Task: estimate the r²SCAN result for BaCu2S2 in I41/amd.
Answer: m<sub>e</sub>* (DOS) 0.45 m0, electron effective density of states (Nc) at room temperature 7.5e+18 cm^-3, energy of the next conduction band above the lowest one 0.00 eV, valence-band hole effective mass 1.1 m0, valence-band density-of-states effective mass 3.1 m0 and N<sub>V</sub> (300 K) 1.4e+20 cm^-3

Q: What does r²SCAN give for Ti<sub>3</sub>Zn<sub>2</sub>Ga<sub>4</sub> in C2/m, monoclinic?
A: The volume-normalised absorption cross-section of a small spherical particle in water over 400–700 nm is 11 μm²/μm³ and the volume-normalised absorption cross-section of a small spherical particle in water over 700–1350 nm is 5.9 μm²/μm³.

Task: estimate the r²SCAN+rVV10 shifted to the HSE06 gap result for C<sub>15</sub>H<sub>14</sub>F<sub>2</sub>O<sub>3</sub>S in P-1, triclinic.
Answer: long-wavelength index of refraction 1.74, optical permittivity ε<sub>opt</sub> 3.04, refractive index at 589 nm 1.78, Δn(λ → ∞) 0.299, birefringence at a wavelength of 589 nm 0.337 and reciprocal dispersive power 27

Task: estimate the r²SCAN result for SrYNi<sub>2</sub>Ge<sub>4</sub> in Amm2, orthorhombic.
Answer: bulk resistivity times mean free path along the axis where the product is largest 29.1 ×10⁻¹⁶ Ω m²

Task: estimate the r²SCAN+rVV10 result for VMoTe<sub>4</sub> in Cm, monoclinic.
Answer: V<sub>zz</sub>(V) -3.63 ×10²¹ V/m², EFG asymmetry parameter η at the V site 0.40, V NQCC (absolute value) 4.57 MHz, maximum vanadium nuclear quadrupole resonance (NQR) frequency 0.963 MHz, V<sub>zz</sub>(Mo) -6.73 ×10²¹ V/m² and EFG asymmetry parameter η at the Mo site 0.97

Task: estimate the r²SCAN result for ScRuIrIn in Pmmm, orthorhombic.
Answer: 5s orbital population per In atom (occupied states) 1.0, indium 5s band centre (filled states only, Fermi level at zero) -6.63 eV, 5p orbital population per In atom (occupied states) 2.2 and indium 5p band centre (filled states only, Fermi level at zero) -3.32 eV

Q: What does r²SCAN give for BaYBS<sub>4</sub> in P2<sub>1</sub>/m, monoclinic?
A: The V<sub>zz</sub>(B) is -0.199 ×10²¹ V/m², the EFG asymmetry parameter η at the B site is 0.97, the B NQCC (absolute value) is 0.196 MHz and the maximum boron nuclear quadrupole resonance (NQR) frequency is 0.112 MHz.

Task: estimate the HSE result for MnSO3 in P21/c.
Answer: calculated E<sub>g</sub> 5.60 eV

Q: What does r²SCAN give for PmTiSbO<sub>6</sub> in P-31c, trigonal?
A: The electron eff. mass (ab plane) is 1.1 m0.

Task: estimate the r²SCAN+rVV10 result for C<sub>16</sub>H<sub>14</sub>CuI<sub>2</sub>N<sub>2</sub>O<sub>5</sub> in P-1, triclinic.
Answer: volume per atom 11.1 Å^3/atom

Task: estimate the r²SCAN result for Y<sub>7</sub>Ru<sub>2</sub>Bi<sub>2</sub> in Imm2, orthorhombic.
Answer: net spin moment 0.00 μB per atom

Q: What does r²SCAN give for NdSmO2Cl2 in P4mm?
A: The volume per atom is 18.2 Å^3/atom.

Q: What does r²SCAN shifted to the HSE06 gap give for NaGaWO<sub>5</sub> in C2/c, monoclinic?
A: The long-wavelength index of refraction is 2.04, the optical permittivity ε<sub>opt</sub> is 4.14, the refractive index at 589 nm is 2.11, the Δn(λ → ∞) is 0.037, the birefringence at a wavelength of 589 nm is 0.050 and the reciprocal dispersive power is 20.

Q: What does r²SCAN give for ScTa<sub>2</sub>Ru<sub>2</sub> in Cmcm, orthorhombic?
A: The volume per atom is 16.4 Å^3/atom.

Task: estimate the r²SCAN result for Ca<sub>3</sub>Cu<sub>2</sub>Sn<sub>3</sub> in Cmcm, orthorhombic.
Answer: average net Bader charge per Ca atom 1.36 e, average net Bader charge per Cu atom -0.60 e and average net Bader charge per Sn atom -0.97 e

Task: estimate the r²SCAN result for Hf<sub>4</sub>GeC<sub>2</sub>Bi in P-6m2, hexagonal.
Answer: CIE L* 78, CIELAB a* (+ red, − green) -2, b* (CIELAB color) 2 and CIELAB chroma C* 3

Q: What does r²SCAN give for Y<sub>2</sub>PtGe<sub>6</sub> in Amm2, orthorhombic?
A: The volume-normalised absorption cross-section of a small spherical particle in water over 400–700 nm is 14 μm²/μm³ and the volume-normalised absorption cross-section of a small spherical particle in water over 700–1350 nm is 4.0 μm²/μm³.

Q: What does r²SCAN+rVV10 give for LiSnI<sub>3</sub> in Cmc2<sub>1</sub>, orthorhombic?
A: The hull distance is 25 meV atom⁻¹, the crystal binding energy relative to isolated atoms is 2.72 eV atom⁻¹, the D<sub>calc</sub> is 4.37 g/cc and the spin-orbit-corrected formation energy per atom is -0.817 eV atom⁻¹.

Task: estimate the r²SCAN result for Ti<sub>2</sub>AgAu in P4mm, tetragonal.
Answer: NN Ti–Au separation 2.73 Å and NN Ti–Ag separation 2.77 Å

Q: What does r²SCAN+U give for Cu<sub>2</sub>NiF<sub>8</sub> in P2<sub>1</sub>/c, monoclinic?
A: The Curie point temperature is 5.6 K, the magnetic transition temperature from mean-field theory (MFT) is 8.6 K, the Curie–Weiss θ is 8.6 K, the magnon energy bandwidth is 4.4 meV, the spin-wave exchange stiffness D is 6.3 meV Å² and the A<sub>exch</sub> is 0.04 pJ/m.

Task: estimate the r²SCAN+rVV10 result for Fr<sub>2</sub>PbI<sub>2</sub>Cl<sub>2</sub> in I4/mmm, tetragonal.
Answer: pressure coefficient of the band gap dE_g/dP -96.0 meV/GPa, calculated change in band gap per unit volumetric strain 1.65 eV, calculated V(∂E<sub>g</sub>^dir/∂V) 1.65 eV and incompressibility K 17.1 GPa

Task: estimate the r²SCAN result for TaCrB<sub>3</sub> in Cmcm, orthorhombic.
Answer: nearest-neighbour B–B distance 1.76 Å, NN Cr–B separation 2.19 Å and NN Ta–B separation 2.39 Å

Task: estimate the r²SCAN result for Ca<sub>3</sub>Pt<sub>3</sub>Cu in Cmcm, orthorhombic.
Answer: formation energy from the elements -0.85 eV atom⁻¹

Q: What does r²SCAN give for Sr<sub>2</sub>Ir<sub>4</sub>SbAs<sub>3</sub> in P-4m2, tetragonal?
A: The volume-normalised absorption cross-section of a small spherical particle in water over 400–700 nm is 22 μm²/μm³ and the volume-normalised absorption cross-section of a small spherical particle in water over 700–1350 nm is 6.0 μm²/μm³.

Task: estimate the r²SCAN result for NaCaAlSi2O7 in P21.
Answer: electron m* (∥ c) 0.46 m0, b-axis electron effective mass 0.46 m0 and effective mass of electrons along the crystallographic a axis 0.54 m0

Task: estimate the HSE result for Fe<sub>2</sub>Nb<sub>2</sub>O<sub>7</sub> in C2/m, monoclinic.
Answer: calculated E<sub>g</sub> (direct) 2.44 eV

Task: estimate the r²SCAN result for Na<sub>3</sub>FeSn<sub>3</sub>S<sub>8</sub> in R-3m, rhombohedral.
Answer: V<sub>zz</sub>(Na) -0.43 ×10²¹ V/m², EFG asymmetry parameter η at the Na site 0.01, Na NQCC (absolute value) 1.08 MHz, maximum sodium nuclear quadrupole resonance (NQR) frequency 0.539 MHz, V<sub>zz</sub>(Fe) 6.37 ×10²¹ V/m² and EFG asymmetry parameter η at the Fe site 0.17

Task: estimate the r²SCAN+SOC result for Na4ZnP6O18·6H2O in P-1.
Answer: valence-band spin splitting 0.00 meV, coefficient α of the SOC-induced valence-band spin splitting 0.00 eV Å, spin splitting of the conduction band 0.00 meV and spin-splitting coefficient α for conduction electrons 0.00 eV Å

Task: estimate the r²SCAN result for NiRh<sub>2</sub>Ir<sub>8</sub> in C2/m, monoclinic.
Answer: bulk modulus K 342 GPa

Q: What does r²SCAN+rVV10 give for C<sub>14</sub>H<sub>10</sub>Cu<sub>2</sub>N<sub>6</sub>O in Pc, monoclinic?
A: The average net Bader charge per Cu atom is 0.80 e, the average net Bader charge per C atom is 0.40 e, the average net Bader charge per O atom is -1.21 e, the average net Bader charge per N atom is -1.22 e and the average net Bader charge per H atom is 0.13 e.

Q: What does r²SCAN give for PuMgRuRh in F-43m, cubic?
A: The optical reflectivity R at 450 nm is 49 %, the optical reflectivity R at 550 nm is 54 %, the optical reflectivity R at 633 nm is 54 % and the optical reflectivity R at 650 nm is 55 %.

Q: What does r²SCAN+rVV10 give for PuCl<sub>5</sub>F in Imm2, orthorhombic?
A: The calculated E<sub>g</sub> is 0.00 eV.